Calculated properties

Q: What does transition-state theory on r2SCAN+rVV10 give for Cu/Cu(111), single adatom at a B-type step with alternating Cu and Sn edge atoms (remark: this method missed its lab check on barriers; the adatom is metastable, as it's lower once it enters or rearranges the surface; the added element's arrangement is assumed; only a scale, as the barrier is under 3 kT)?
A: The intralayer hop rate per path on the terrace, 25 °C is 1e+11 s⁻¹, the intralayer hop rate per path on the terrace, 100 °C is 1.8e+11 s⁻¹, the intralayer hop rate per path on the terrace, 250 °C is 3.7e+11 s⁻¹ and the intralayer hop rate per path on the terrace, 400 °C is 5.4e+11 s⁻¹.

Task: estimate the transition-state theory on r2SCAN+rVV10 with PBEsol's prefactor result for a single Rh adatom at an A-type step on Rh(111) with Sb in every other edge site (remark: this method missed its lab check on barriers; the adatom is metastable, as it's lower once it enters or rearranges the surface; the slab's magnetism may be an artefact; the added element's arrangement is assumed; only a scale, as the barrier is under 3 kT).
Answer: intralayer hop rate per path on the terrace, 250 °C 1.6e+11 s⁻¹ and intralayer hop rate per path on the terrace, 400 °C 2.8e+11 s⁻¹